[DFT-r2SCAN] Ba8PtAs2 (C2/m, monoclinic): plasma frequency = 1.30 eV, rms Fermi velocity = 2.07 ×10⁵ m/s, resistivity times mean free path = 65.2 ×10⁻¹⁶ Ω m², lowest plasma frequency = 1.00 eV, highest plasma frequency = 1.56 eV, resistivity times mean free path along best axis = 48.5 ×10⁻¹⁶ Ω m²
[DFT-r2SCAN] LaNiRuSi2 (I-4m2): mean Bader basin volume (La) = 20.4 Å³, mean Bader basin volume (Ni) = 13.8 Å³, mean Bader basin volume (Ru) = 19.6 Å³, mean Bader basin volume (Si) = 15.7 Å³